Calculated properties

* reaction CoH(PF3)4* → CoH(PF3)3* + PF3* on the Co/Si termination of CoSi(100) precovered by H at 10.2 per nm², slab cell with a surface area of 1.56 nm²: harmonic transition-state theory on optB88-vdW//rev-vdW-DF2 (remark: the same calculation in rev-vdW-DF2 missed its lab check on clean surfaces' barriers; only an estimate, as no saddle converged; may be too fast, as any rise to the separated fragments isn't counted) log10 k_fwd (s⁻¹) at 200 °C -12.2, log10 k_fwd (s⁻¹) at 300 °C -8.1, log10 k_fwd (s⁻¹) at 400 °C -5.3, log₁₀ of the reaction probability per gas-surface collision at 300 °C, without blocking by the layer -19.2
* reaction cyclo[CCCCHCHCH]* → CCHCHCHCC* on Si/Ti-terminated C54-TiSi2(131) (axes a < b < c): harmonic transition-state theory on r2SCAN+rVV10//rev-vdW-DF2 (remark: the same calculation in rev-vdW-DF2 missed its lab check on barriers) log10 k_fwd (s⁻¹) at 200 °C 0.1, log10 k_fwd (s⁻¹) at 300 °C 2.3, log10 k_fwd (s⁻¹) at 400 °C 3.9, log10 kr (s⁻¹) for the reverse reaction at 300 °C 0.9
* Al–CH3CH(CH2)CH3 bond scission in surface-bound Al(CH3CH(CH2)CH3)3, yielding Al(CH3CH(CH2)CH3)2* and CH3CH(CH2)CH3*, on Al/Ni-terminated NiAl(110) with a coadsorbed PF3 layer of 1.8 per nm², slab cell with a surface area of 1.64 nm²: harmonic transition-state theory on rev-vdW-DF2 (remark: this method missed its lab check on clean surfaces' barriers; an adsorbed state may be short-lived; the saddle has no imaginary mode on a rigid slab; may be too fast, as any rise to the separated fragments isn't counted) log10 k_fwd (s⁻¹) at 200 °C 10.0, log10 k_fwd (s⁻¹) at 300 °C 10.4, log10 k_fwd (s⁻¹) at 400 °C 10.7
* elementary step MoO(OH)I2* + * → MoO2I2* + H* on Mo(111): harmonic transition-state theory on RPBE//rev-vdW-DF2 log10 k_fwd (s⁻¹) at 200 °C 1.1, log10 k_fwd (s⁻¹) at 300 °C 3.2, log10 k_fwd (s⁻¹) at 400 °C 4.6
* the reaction EtCpH* → (EtCp)* + H* on Al-terminated Ni2Al3(10-11), EtCpH: 1-ethylcyclopentadiene: harmonic transition-state theory on r2SCAN+rVV10//rev-vdW-DF2 (remark: the same calculation in rev-vdW-DF2 missed its lab check on barriers) log10 k_fwd (s⁻¹) at 200 °C 8.1, log10 k_fwd (s⁻¹) at 300 °C 9.1, log10 k_fwd (s⁻¹) at 400 °C 9.8, lg(k_rev/s⁻¹) at 300 °C, site-normalised, unit coverages 5.5, log10 of the reactive sticking probability at 300 °C 0.0
* the reaction Rh(EtCp)(cod)* → Rh(cyclo[CH2CH2CHCHCH2CHCHCH])(EtCp)* + H* on Rh(111) precovered with 5.7 CO per nm², 1.57 nm² cell, cod: 1,5-cyclooctadiene: harmonic transition-state theory on r2SCAN+rVV10//rev-vdW-DF2 (remark: the same calculation in rev-vdW-DF2 missed its lab check on clean surfaces' barriers; the barrier may be too high, as the path starts above the reactants' lowest state; the slab's lower magnetic state isn't used; may be too fast, as any rise to the separated fragments isn't counted) log10 k_fwd (s⁻¹) at 200 °C 4.2, log10 k_fwd (s⁻¹) at 300 °C 5.8, log10 k_fwd (s⁻¹) at 400 °C 7.0
* elementary step NH3(ads) + I(ads) → NH2(ads) + HI(ads) on D023-ZrAl3(110) (Al termination): harmonic transition-state theory on r2SCAN+rVV10//rev-vdW-DF2 (remark: the same calculation in rev-vdW-DF2 missed its lab check on barriers) lg(kf/s⁻¹) at 200 °C, site-normalised, unit coverages -8.6, lg(kf/s⁻¹) at 300 °C, site-normalised, unit coverages -5.0, lg(kf/s⁻¹) at 400 °C, site-normalised, unit coverages -2.5, lg(k_rev/s⁻¹) at 300 °C, site-normalised, unit coverages 4.0
* transfer of CH3 from adsorbed Si(CH3)2(OC(CH3)(CHC(CH3)(O))) to the Pt(111) surface to leave adsorbed Si(CH3)(OC(CH3)(CHC(CH3)(O))): harmonic transition-state theory on rev-vdW-DF2 (remark: this method missed its lab check on barriers) log10 k_fwd (s⁻¹) at 200 °C 7.9, log10 k_fwd (s⁻¹) at 300 °C 8.6, log10 k_fwd (s⁻¹) at 400 °C 9.2, lg(k_rev/s⁻¹) at 300 °C, site-normalised, unit coverages 2.8